Computed values

With DFT-PBEsol, we obtain for ZnCdNi4O8 (F-43m) a formation enthalpy of -0.97 eV per atom.